Crystal, System, Method, Combined IAO charge of all outer-sphere H2O molecules [e]
aqueous [SiF(OH)3], "tetrahedral, singlet", ωB97M-V/SMD//B3LYP-D4 with 12 explicit outer waters, 0.18
[Al(H3SiO4)(OH)(H2O)4]⁺ in aqueous solution, "octahedral, singlet, ligand bound by 1 O, protonated at O ×3; ligand, in any protonation state: silicate", ωB97M-V/SMD//B3LYP-D4 with 12 explicit outer waters, 0.29
[TiCl3(OH)(H2O)2] in aqueous solution, "octahedral, singlet", ωB97M-V/SMD//B3LYP-D4 with 12 explicit outer waters, 0.32
aqueous [NiCl2(H2O)4], "octahedral, triplet", ωB97M-V/SMD//B3LYP-D4 with 12 explicit outer waters, 0.13